HSE06 gives trigonal W$_{2}$AlCuO$_{8}$ [P$\bar{3}$m1, No. 164] a ΔE$_{f}$ of -2.05 eV/atom. MACE-MPA-0 (machine-learned potential) gives tetragonal Co$_{8}$W [I4/mmm, No. 139] a ΔE$_{f}$ of 0.04 eV/atom. PBEsol predicts that monoclinic Ir$_{2}$Zr$_{3}$Si$_{4}$ [C2/m, No. 12] has a ΔE$_{f}$ of -0.97 eV/atom. PBEsol predicts that monoclinic Tl$_{2}$Se$_{5}$ [C2/m, No. 12] has a ΔE$_{f}$ of -0.15 eV/atom. MACE-MPA-0+D3(BJ) (machine-learned potential) predicts that tetragonal NbCu$_{3}$O$_{4}$ [I$\bar{4}$2m, No. 121] has a ΔE$_{f}$ of -1.23 eV/atom. r²SCAN gives Ti6MoAl5 [Cmmm] a ΔE$_{f}$ of -0.37 eV/atom. r²SCAN+D3(BJ) predicts that Ge2H4O2SSe [Pc] has a ΔE$_{f}$ of -0.30 eV/atom. RPA@r²SCAN gives orthorhombic Zr$_{2}$HfC$_{2}$ [Immm, No. 71] a ΔE$_{f}$ of -0.82 eV/atom. vdW-DF-cx predicts that rhombohedral Bi$_{4}$SSe$_{3}$Te$_{2}$ [R3m, No. 160] (remark: doubtful: it includes the strain energy of another functional's geometry) has a ΔE$_{f}$ of -0.35 eV/atom. HSE06 gives orthorhombic CoPt$_{2}$W [Cmcm, No. 63] (remark: doubtful: it includes the strain energy of another functional's geometry) a ΔE$_{f}$ of -0.20 eV/atom. PET-MAD-S 1.6 (machine-learned potential) predicts that L12-ordered Cu$_{3}$Ag has a ΔE$_{f}$ of 0.09 eV/atom. MACE-MPA-0 (machine-learned potential) gives tetragonal PdTiSc$_{2}$ [P4/mmm, No. 123] a ΔE$_{f}$ of -0.37 eV/atom.